formula  space group  case  measured  functional  result
ScTi2N2(30-1) surface  No. 12  -  -  DFT (r2SCAN)  work function Φ 2.90 eV
ZnCN2  No. 122  -  -  DFT (r2SCAN)  STH level depth 1.15 eV; self-trapping energy of the hole polaron 0.07 eV
MnSi2  I4/mmm  -  -  DFT (r2SCAN)  net magnetization 0.00 μB/atom
Pb3WO6  P21/c  -  -  HSE06+D3  calculated band gap 3.24 eV
Bi4As3Se(001) surface  No. 6  -  -  r²SCAN+rVV10  E_surf 0.39 J/m²
BiTaO4  No. 60  -  -  DFT (r2SCAN)  ΔE_f -2.40 eV per atom
rhombohedral In2O3  -  -  In2O3 (phase not stated): Young's modulus 160.03 GPa (film, 298 K, crystallised by plasma bombardment at -800 V bias, on glass, 30 nm indentation depth, nanoindentation)  r²SCAN+rVV10  shear modulus 69 GPa; elastic modulus (E) 183 GPa
Ba2Rh5Sn4  Fmmm  (010) surface  -  RPBE  DFT-RPBE adsorption energy E_ads of N 0.62 eV